Simulation summary

According to r²SCAN with HSE06 band edges, substitutional Er on the Ba site in hexagonal BaGeTeO6 [P-6c2] has an unpaired electron count excluding 4f shells at charge +1 of 0.00, an unpaired electron count excluding 4f shells at charge 0 of 1 and an unpaired electron count excluding 4f shells at charge -1 of 0.00.